Computed values

gas-phase reaction Ti(N(CH3)2)2Cl2 → TiH(N(CH3)2)Cl2 + CH3NCH2
functional: ωB97M-V//PBE0-D3(BJ)
remark: not checked against measurements
reaction enthalpy at 298 K: 213.2 kJ/mol

trigonal Ta2N (space group P-31m, No. 162), vacancy-mediated migration of Ni, substituting for Ta, as a complex with a vacant Ta site
functional: optB86b-vdW on r²SCAN geometries
remark: not checked against measurements
solute-vacancy binding energy (positive if they attract): 0.29 eV